First-principles data

We ran r²SCAN+rVV10 on IrPt4Cu9Ga2 (I4/mmm) and found that its volume is 12.8 Å³/atom. When HfW3Cl10 (R-3) is calculated with HSE06, the theoretical band gap is 4.24 eV. When K2CuV2O8 (P21) is calculated with r²SCAN+U (remark: the magnetic order is undecided), the net moment is 0.08 μB/atom. When the (111) surface of Y2MgPo4 (Pnma) is calculated with r²SCAN+rVV10, the surface energy is 0.53 J/m2. When the B33 ZrCu(111) surface is calculated with r2SCAN, the work function is 4.09 eV. When the RbPb2IBr4(102) surface (I4/mcm) (against: water) is calculated with band alignment in G0W0 (on r²SCAN's bands) (remark: about 0.8 eV more on a face of like energy), the ionisation energy by G0W0 is 7.50 eV, the electron affinity by G0W0 is 3.39 eV and the margin for making oxygen at pH 7 by G0W0 is 2.25 eV. When K4Mo2O7(O2) (P1) is calculated with HSE06, the theoretical least direct gap is 4.90 eV, the theoretical band gap with spin-orbit coupling is 4.89 eV, the density is 3.04 g/cm³ and the energy above competing phases is 66 meV/atom. When AgAuAl2O4 (P2/m) is calculated with r2SCAN, the energy of formation is -2.15 eV/atom. When the (011) surface of BaHgSe2 (Pmc21) is calculated with r²SCAN+rVV10, the surface energy is 0.60 J/m2. When Na2CaSi3B3 (P63/mcm) is calculated with r2SCAN, the shear modulus is 68 GPa and the Young's modulus is 160 GPa. When La2O2(SO4) (C2/c) is calculated with an optimally tuned hybrid (PBE-based, with a spin-orbit correction), the theoretical excess of the least direct gap over the band gap, by the optimally tuned hybrid is 0.18 eV. We ran r2SCAN on the LiBaN(001) surface (P42/mmc) and found that its surface energy is 0.58 J/m2.